LAK on r²SCAN geometries gives an O atom (bonded to 3 In; 2.64 Å from the defect) at an O vacancy (charge +2; the missing O was bonded to 2 In and 1 Ga; nearest metals Ga at 2.0 Å, In at 2.0 Å, In at 2.5 Å, In at 3.4 Å and In at 3.4 Å) in amorphous indium gallium oxide with an atomic In:Ga ratio of 2:1 (remark: such values missed their lab check; a learned potential made the glass) a quadrupole coupling C_Q of ¹⁷O of 4.12 MHz. r²SCAN with semicore states gives an O atom (bonded to 1 In, 1 Ga and 1 Zn at 1.85 to 2.17 Å) in amorphous In-Ga-Zn oxide (In:Ga:Zn = 3:2:1) (defect-free, quenched sample 6) (remark: such values missed their lab check; a learned potential made the glass) a quadrupole coupling C_Q of ¹⁷O of 4.85 MHz. r²SCAN with semicore states predicts that an O atom (bonded to 1 In and 2 Ga at 1.86 to 2.08 Å) in a-In–Ga–Zn–O with cation ratio In:Ga:Zn = 1:2:1 (defect-free, quenched sample 6) (remark: such values missed their lab check; a learned potential made the glass) has a quadrupole coupling C_Q of ¹⁷O of 4.75 MHz. HSE06 on r²SCAN geometries predicts that an O atom (bonded to 2 In and 1 Ga; 3.52 Å from the defect) at interstitial H (charge -1; as a hydroxyl; nearest metals Ga at 2.5 Å, Ga at 2.6 Å, In at 2.8 Å, Ga at 2.8 Å and Ga at 3.6 Å) in a-In–Ga–Zn–O with cation ratio In:Ga:Zn = 1:4:1 (remark: such values missed their lab check; a learned potential made the glass; metals trap two of the electrons, and in HSE06 such forms are almost never as stable as charge +1) has a quadrupole coupling C_Q of ¹⁷O of 5.13 MHz. DFT (r2SCAN) predicts that an O atom (bonded to 3 In; 3.41 Å from the defect) at interstitial H (charge -1; as H on metal; nearest metals In at 1.8 Å, In at 1.9 Å, In at 3.0 Å, In at 3.4 Å and Zn at 3.7 Å) in amorphous indium zinc oxide with an atomic In:Zn ratio of 2:1 (remark: such values missed their lab check; a learned potential made the glass; usually not the lowest form at this charge; includes a lasting rearrangement of the glass) has a quadrupole coupling C_Q of ¹⁷O of 6.17 MHz and a field-gradient asymmetry η of 0.31. LAK on r²SCAN geometries gives an O atom (bonded to 3 Ga; 3.43 Å from the defect) at interstitial H (charge -1; as a hydroxyl; nearest metals Ga at 2.6 Å, In at 2.7 Å, Ga at 2.8 Å, Ga at 3.1 Å and Ga at 3.2 Å) in amorphous indium gallium oxide with an atomic In:Ga ratio of 1:5 (remark: such values missed their lab check; a learned potential made the glass; metals trap two of the electrons, and in HSE06 such forms are almost never as stable as charge +1; includes a lasting rearrangement of the glass) a quadrupole coupling C_Q of ¹⁷O of 5.94 MHz. DFT (r2SCAN) gives an O atom (bonded to 1 Ga and 3 Zn; 3.35 Å from the defect) at an O vacancy (charge +2; the missing O was bonded to 1 In and 3 Zn; nearest metals Zn at 2.0 Å, Zn at 2.0 Å, In at 2.4 Å, Zn at 2.5 Å and Zn at 2.9 Å) in a-In–Ga–Zn–O with cation ratio In:Ga:Zn = 1:3:6 (remark: such values missed their lab check; a learned potential made the glass) a quadrupole coupling C_Q of ¹⁷O of 1.23 MHz and a field-gradient asymmetry η of 0.79. HSE06 on r²SCAN geometries predicts that an O atom (bonded to 2 Ga and 1 Zn; 3.01 Å from the defect) at interstitial H (charge -1; as H on metal; nearest metals Zn at 1.6 Å, Ga at 1.7 Å, Ga at 3.1 Å, Zn at 3.2 Å and Zn at 3.4 Å) in amorphous gallium zinc oxide with an atomic Ga:Zn ratio of 1:5 (remark: such values missed their lab check; a learned potential made the glass; usually not the lowest form at this charge) has a quadrupole coupling C_Q of ¹⁷O of 5.94 MHz.